Neutral O_i in WAl3Sc3O12 (R3, no. 146) (supercell of 38 atoms) was studied in DFT-r2SCAN, where its maximum displacement of a host atom from its unrelaxed position equals 0.425 Å.

Within DFT-PBEsol, the (100) surface plane of Fe5B2 (Cmmm, no. 65) (4.3 Å thick layer) is found to have a density of states N(E) averaged over approximately E_F ± 0.2 eV of 1.028 states/eV per atom, a DOS spin polarization near E_F of -52.23 % and a maximum local spin moment of 2.909 μB.

Within DFT-r2SCAN, neutral V_Ti in Al2Ru4TaTi (P4/mmm, no. 123) (32-atom supercell, referenced to the pure elements) is found to have a defect formation energy of 5.31 eV.

Within DFT-HSE06, Zn substituting for Cu in BeCu2SiTe4 (I-42m) (1 in 8) is found to have a calculated widest gap in the density of states around E_F of 0.612 eV and a calculated gap between the highest occupied and lowest unoccupied levels of 0.000 eV.

Within DFT-PBEsol, B_C in CoHgC4N4Se4 (I-4, no. 82) (x_B = 25%) is found to have a total spin moment per cell of 4 μB and a maximum local spin moment of 2.416 μB.

Br_S (site 2 of 3) in Li3PS4 (Pmn21, no. 31) (1 in every 16 substituted) was studied in revPBE0, where its calculated widest gap in the density of states around E_F equals 2.452 eV, its calculated gap between the highest occupied and lowest unoccupied levels equals 2.452 eV, its total spin moment per cell equals 1 μB and its maximum local spin moment equals 0.283 μB.

Ga4CaSr (F-43m, no. 216) was studied in DFT-r2SCAN, where its ΔE_f equals -0.45 eV per atom.

Within DFT-PBEsol, Nb7Mo (I4/mmm) is found to have a density of states N(E) averaged over approximately E_F ± 0.2 eV of 1.272 states/eV per atom, an arithmetic mean of the Voigt and Reuss shear moduli of 26.04 GPa, an E_Hill of 74.75 GPa, an elastic stiffness coefficient c11 of 225.3 GPa, an elastic stiffness coefficient c12 of 208.1 GPa and an elastic stiffness coefficient c13 of 146.3 GPa.